Calculated properties

Crystal; System; Method; Remark; Bond dissociation energy at 0 K [eV]
ReO3Cl → ReO3 + Cl (gas phase); -; ωB97M-V//ωB97X-D3(BJ); not checked against measurements; 4.08
gas-phase dissociation RhCp(cod) → RhCp + cod; cod: 1,5-cyclooctadiene; PBE0-D3(BJ)//ωB97X-D3(BJ); not checked against measurements; 3.61
gas-phase dissociation InMe3(OH2) → InMe3 + H2O; -; PBE0-D3(BJ)//ωB97X-D3(BJ); not checked against measurements; 0.36
the gas-phase dissociation Pd(allyl) → Pd + allyl; -; CCSD(T)//ωB97X-D3(BJ); not checked against measurements; 1.77
the gas-phase dissociation SiMe3(OEt) → SiMe2(OEt) + CH3; -; ωB97M-V//ωB97X-D3(BJ); not checked against measurements; 4.06
the gas-phase dissociation SnCl2(AsH3) → SnCl2 + AsH3; -; B2GP-PLYP-D3(BJ)//ωB97X-D3(BJ); not checked against measurements; 0.42
bond scission in a free AsO2(OH) molecule to form AsO2 and OH; -; CCSD(T)//ωB97X-D3(BJ); not checked against measurements; 3.28
TiBr3 → TiBr2 + Br (gas phase); -; ωB97M-V//ωB97X-D3(BJ); not checked against measurements; 3.55
SeO2Br → SeO2 + Br (gas phase); -; ωB97M-V//ωB97X-D3(BJ); not checked against measurements; 0.08
gas-phase dissociation AlCl2(dmae) → AlCl(dmae) + Cl; dmae: 2-dimethylaminoethoxo; ωB97M-V//ωB97X-D3(BJ); not checked against measurements; 5.54
loss of one La atom from La(SH) to give SH in the gas phase; -; CCSD(T)//ωB97X-D3(BJ); "not checked against measurements; spin-contaminated; an atom's spin-orbit lowering may be too small"; 3.74
the gas-phase dissociation HfCl → Hf + Cl; -; ωB97M-V//ωB97X-D3(BJ); "not checked against measurements; an atom's spin-orbit lowering may be too small"; 5.08